First-principles data

Q: What does optB88-vdW//rev-vdW-DF2 give for the decomposition of chemisorbed or physisorbed Ti(NH2)Br3 to surface-bound Ti(NH)Br3 and H on N/Ti-terminated TiN(100) (remark: the same calculation in rev-vdW-DF2 missed its lab check)?
A: The activation barrier from the adsorbed reactant is 1.40 eV.

Q: What does rev-vdW-DF2 on r2SCAN+rVV10 geometries give for one H2 molecule on free-standing graphene with a divacancy (remark: r2SCAN+rVV10 missed its lab check on the few such cases measured; the molecule can also react with the sheet; partly strain, at r2SCAN+rVV10's lattice constant)?
A: The energy relative to the free gas (at the transition state for passing through) is 4.33 eV and the barrier to pass through the sheet from its physisorption well is 4.39 eV.

Q: What does r2SCAN+rVV10 give for orthorhombic antipolar HfO2 (space group No. 61, Pbca) containing magnesium on 3.12% of its cation sites and charge-balancing oxygen vacancies on 1.56% of its O sites (polar-phase (111) in-plane lattice, ε_∥ = -2%, this phase in its lowest-energy epitaxial orientation, single quasirandom Hf31MgO63 supercell) (remark: not checked against measurements)?
A: The energy relative to the polar Pca21 film is -23.4 meV per formula unit.

Q: What does PBEsol give for the band of the O-H stretch of OH bonded to Si (the higher in wavenumber of 2 such; one mode per cell) at the reacting site after the step O-Hf(C5H5)(NMe2)2* → O-HfH(C5H5)(NMe2)* + MeN=CH2 (earlier: HfCp(NMe2)3 binds at O-H and loses NMe2 as HNMe2) on hydroxylated α-cristobalite SiO2(101) (single silanols, 4.9 OH/nm²) (lateral cell size 1.6 nm²) (remark: the product may have lower forms)?
A: The mean length of the stretching bonds is 0.992 Å.

Q: What does HSE06 on r2SCAN geometries give for an O atom (bonded to 2 Ga and 1 Zn; 3.11 Å from the defect) at interstitial H (charge +1; as a hydroxyl; nearest metals Ga at 2.3 Å, Ga at 2.4 Å, Zn at 2.4 Å, Ga at 2.7 Å and Ga at 2.8 Å) in a-GaZnO (Ga:Zn = 5:1) (remark: such values missed their lab check; a learned potential made the glass)?
A: The quadrupole coupling C_Q of ¹⁷O is 5.92 MHz.

Q: What does r2SCAN give for oxygen vacancy in amorphous In–Ga–Zn–O (In:Ga:Zn = 3:2:1) (174-atom model no. 4) (remark: a learned potential made the glass; not checked against measurements; the RPA puts such levels lower in energy)?
A: The transition level below conduction band (+2/0, between each charge's most stable site) is -0.59 eV.

Task: estimate the scalar-relativistic r2SCAN result for the isolated neutral Be–As diatomic system (lowest-energy state found, with respect to the isolated atoms) (remark: not checked against measurements).
Answer: interaction energy (0.35 Å apart) 773.4 eV, interaction energy (0.4 Å apart) 565.6 eV, interaction energy (0.45 Å apart) 417.8 eV, interaction energy (0.5 Å apart) 309.4 eV, interaction energy (0.6 Å apart) 174.0 eV and interaction energy (0.7 Å apart) 103.2 eV

Task: estimate the rev-vdW-DF2 result for Rh(111) with adsorbed AlCl3 and no other surface species or termination layer (molecular adsorption, coverage 1.01 nm⁻²) (remark: the same calculation in r2SCAN+rVV10 missed its lab check; counts from the monomer, though the vapour can be largely dimers; at best metastable, as a reacted form is lower in r2SCAN+rVV10).
Answer: adsorption energy (negative if bound) -2.15 eV

Q: What does ωB97M-V/SMD//B3LYP-D4 with no outer waters give for aqueous [Fe(C2H4NO2)(H2O)4]²⁺ (octahedral, sextet, ligand bound by 1 O on N and 1 carbonyl O, protonated at amide N; ligand, in any protonation state: acetohydroxamate)?
A: The Wiberg bond order from Fe to the ligand's O on N is 0.58, the Wiberg bond order from Fe to the ligand's carbonyl O is 0.30, the lowest Wiberg bond order from Fe to water is 0.20 and the highest Wiberg bond order from Fe to water is 0.21.

Task: estimate the r2SCAN result for Cl migration by the interstitial mechanism in NiSi in Pnma (at rest Cl takes a site of Si and pushes that atom out, at the highest saddle for diffusion within the (001) plane, Cl next to 6 Ni and 2 Si, host Si displaced off the lattice sites) (remark: rough, from a coarse k-mesh).
Answer: relaxation volume 25.1 Å³

Q: What does r2SCAN+rVV10 give for AlN in the flat-layer P6_3/mmc-type hexagonal structure (planarity imposed), with Zn on 12.5% and Zr on 12.5% of cation sites (cell and ions relaxed to zero stress, single Al36Zn6Zr6N48 SQS cell)?
A: The mean Bader charge of Al is 2.52 e, the mean Bader charge of Zr is 2.31 e, the mean Bader charge of Zn is 1.14 e and the mean Bader charge of N is -2.32 e.

Task: estimate the r2SCAN+rVV10//rev-vdW-DF2 result for the reaction Al(acac)Cl2* → AlCl2* + acac* on Al/Ir-terminated IrAl(110) (acac: acetylacetonate) (remark: this method puts whole depositions too far uphill).
Answer: reaction energy (each species adsorbed separately) 0.64 eV

Q: What does r2SCAN + T-matrix and Boltzmann transport give for Nb on Sn's site in rutile SnO2 in P42/mnm (charge +1, no free-carrier scattering, 1e20 defects/cm³, averaged over directions) (remark: this method missed its lab check on dopants that give free carriers; the defect's scattering is probably a little low; the change in the bonds probably reaches beyond the atoms calculated)?
A: The reduction of the lattice thermal conductivity at 300 K is 13 % and the added thermal resistivity at 300 K is 3.1 m K/kW.

Task: estimate the r2SCAN+rVV10 with PBEsol's Born charges and ε∞ result for TiO2:W (anatase, 2 W in place of Ti plus 1 vacant Ti site per 8 f.u.) (lowest-energy configuration found, relaxed to zero stress, space group P2, parent anatase axes with a ≤ b, single domain at 0 K and constant strain) (remark: this method missed its lab check; the cell is polar, so this may be a frozen ferroelectric's response).
Answer: permittivity between fields of ±1 MV/cm (along b) 54.9, polarization induced by 1 MV/cm (along b, in the stiffer sense) 3.91 μC/cm², energy density stored at 1 MV/cm (along b, in the stiffer sense) 1.89 J/cm³, polarization induced by 1 MV/cm (along b, in the softer sense) 5.62 μC/cm² and energy density stored at 1 MV/cm (along b, in the softer sense) 3.05 J/cm³

Task: estimate the PBEsol result for the band of the O-H stretch of hydrogen-bonded OH bonded to two Hf (2 modes per cell) at the reacting site before the step O-H* + WF6 → O-WF5* + HF on hydroxylated monoclinic HfO2(-111), with 2.3 terminal OH and 2.3 bridging OH per nm² (1.3 nm² cell).
Answer: mean length of the stretching bonds 1.030 Å

Q: What does TASK give for interstitial O near the interfaces of the HfO2/SiO2 stack on Si(001) (0.8 Å into the Si from interface 1, the upper (001) face of Si against SiO2, bonded to 2 Si at charge 0) (remark: one site in one model; shallow levels aren't counted)?
A: The stable charge across the gap of Si is 0.00 e.

Q: What does HSE06 on r2SCAN+rVV10 geometries give for La-doped layered hexagonal GaN (33.3% of cation sites, layers held flat) (pinned to the wurtzite polymorph's (0001) surface mesh, biaxial in-plane strain of +3%, cation disorder from a single Ga32La16N48 SQS) (remark: not checked against measurements)?
A: The highest filled level relative to the wurtzite film's (aligned at the anions) is 0.20 eV and the lowest empty level relative to the wurtzite film's (aligned at the anions) is 0.06 eV.

Q: What does PBE0-D3(BJ) give for gaseous SiH2(thf) (thf: tetrahydrofuran)?
A: The shortest Si-H distance (centre to ligand) is 1.525 Å, the longest Si-H distance (centre to ligand) is 1.535 Å, the Si-O distance (centre to ligand) is 1.956 Å, the intrinsic atomic orbital charge on the central Si is 0.07 e and the Bader charge on the central Si is 1.40 e.

Task: estimate the optB86b-vdW on r2SCAN geometries result for Ru migration by the vacancy mechanism in TaN in P-6m2 (on Ta's site, paired with a vacancy of Ta) (remark: not checked against measurements; activation energies built on it missed their lab check).
Answer: migration barrier (within the (001) plane) 3.72 eV, upper bound on the migration barrier (in all three dimensions) 4.66 eV and top of the highest hop in which the guest moves (above the lowest guest-vacancy pair) 3.32 eV

Q: What does r2SCAN+rVV10 give for initially unpassivated silver (100) surface with bromine adsorbed to an areal density of 12.0 atoms/nm² (lateral cell area of 1.33 nm²) (remark: a rebuilt layer, which a real surface needn't reach; from a provisional projection)?
A: The mean ICOHP of the intact back bonds to Ag before the modification (lifted surface Ag bonded to 4 Br of the added atoms) is -0.77 eV and the mean ICOHP of the intact back bonds to Ag after the modification (lifted surface Ag bonded to 4 Br of the added atoms) is -0.37 eV.

Q: What does HSE06-D3(BJ)//r2SCAN+rVV10 with a ωB97M-V cluster correction give for the etch step (*Si)(*SiH)2SiH + HBr(g) → (*SiH)2SiHBr + *SiH (HBr breaking the Si-Si back bond) on Si(110), with one H on each top Si atom (1.25 nm² cell) (remark: r2SCAN+rVV10 missed its lab check on barriers)?
A: The activation barrier (from the adsorbed state) is 2.36 eV, the transition-state energy (relative to the separated reactants) is 2.22 eV, the reverse barrier is 2.73 eV and the overall barrier (largest rise from any state to a later one) is 2.36 eV.

Q: What does ωB97M-V//PBE0-D3(BJ) give for gaseous Sb(NMe2) (remark: a ground state's spin is unsure)?
A: The ground-state spin multiplicity is 3.

Task: estimate the r2SCAN+rVV10 result for a regular Al-O bond near the interface of Al2O3 on Al0.25Ga0.75N(0001) (1.6 Å into the amorphous Al2O3 from interface 1, the Ga face, (0001), of Al0.25Ga0.75N against Al2O3, total charge 0, reaction: among the atoms of Al-O + H2O, a step that breaks Ga-O, O-Al, O-Al, Al-O and O-H and forms Ga-O, Al-O, O-H, O-Al, Al-O, Al-O and Al-O) (remark: one path at one site in one model; a more direct path may be much lower; more than one step, with one saddle converged; not checked against measurements).
Answer: energy of the transition state relative to the neutral site alone and H2O in the gas 1.73 eV

Q: What does LAK give for C1 Sb3 Zr5 in P63/mcm, hexagonal (structure optimized with r2SCAN)?
A: The mean Fermi velocity is 2.51 ×10⁵ m/s.

Q: What does r2SCAN give for an O vacancy with an extra NH near the interface between amorphous InGaZnO4 and its amorphous SiO2 overlayer (structural model 2) (distance from interface 1 into the amorphous SiO2: 5.7 Å) (remark: one site in one model; shallow levels aren't counted)?
A: The stable charge across the gap of amorphous InGaZnO4 is 0.00 e.

Q: What does harmonic transition-state theory on rev-vdW-DF2 give for the reaction Al(hfac)I2* → AlI2* + hfac* on Al-terminated θ-CuAl2(001) (hfac: hexafluoroacetylacetonate) (remark: this method missed its lab check on barriers; an adsorbate has partly split)?
A: The log10 of the forward rate constant in s⁻¹ (200 °C) is 5.6, the log10 of the forward rate constant in s⁻¹ (300 °C) is 6.9 and the log10 of the forward rate constant in s⁻¹ (400 °C) is 7.8.

Q: What does B2GP-PLYP-D3(BJ)//ωB97X-D3(BJ) give for dissociative ionization of gas-phase SiH2(OSiH3) by electron impact to give SiH(OSiH3)⁺ + H + 2e⁻ (remark: not checked against measurements)?
A: The thermochemical threshold energy at 0 K is 10.67 eV.

Task: estimate the HSE06+rVV10 on r2SCAN+rVV10 geometries result for Pd adatom on a free-standing 1H-MoS2 monolayer with two neighbouring V_S2 column vacancies, top and bottom S missing in each (remark: the same calculation in r2SCAN+rVV10 missed its lab check).
Answer: binding energy (at its deepest site, against the free atom, positive if bound) 4.00 eV, energy relative to the free atom (at the transition state for passing through) -1.49 eV, energy relative to an adatom on the pristine sheet (at its deepest site) -1.84 eV and energy relative to an adatom on the pristine sheet (at the transition state for passing through) 0.67 eV

Task: estimate the HSE06 result for Si on O's site in ferroelectric LiTaO3 in R3c (remark: the host's gap is unsure).
Answer: transition level above valence band (+4/+2) 4.40 eV, transition level below conduction band (+4/+2) 1.08 eV, transition level above valence band (+2/0) 4.71 eV, transition level below conduction band (+2/0) 0.77 eV, transition level above valence band (0/-2) 4.77 eV and transition level below conduction band (0/-2) 0.72 eV

Q: What does RPBE//r2SCAN+rVV10 give for the reaction Sn (second layer) + Si (top layer) → Sn (top layer) + Si (second layer) (direct exchange between the top two layers; the two bonded atoms swap places directly, with no adatom or vacancy to help) on clean Si(001)-2×1 at an in-plane strain of −3.0% (2.22 nm² slab cell) (remark: not checked against measurements)?
A: The activation barrier is 0.91 eV and the reverse barrier is 1.80 eV.

Q: What does HSE06 on r2SCAN+rVV10 geometries give for an unsupported 2-cation-layer ZrO2 (010) slab cleaved from the monoclinic P21/c phase (bare surfaces) (remark: not checked against measurements; it may have no barrier to the lower form; only metastable; the k-mesh can miss a band edge)?
A: The ionisation energy (face with the higher vacuum level) is 8.13 eV, the ionisation energy (face with the lower vacuum level) is 8.12 eV, the electron affinity (face with the higher vacuum level) is 3.44 eV, the electron affinity (face with the lower vacuum level) is 3.43 eV and the calculated band gap (counting any surface states) is 4.69 eV.

Q: What does LDA on r2SCAN+rVV10 geometries give for the 180° domain wall on (11-20) in wurtzite Al0.833Yb0.167N (the armchair inversion boundary, one random arrangement of 240 sites) (remark: not checked against measurements)?
A: The wall energy is 264 mJ/m² and the mean barrier for the wall to move one step, held flat is 238 mJ/m².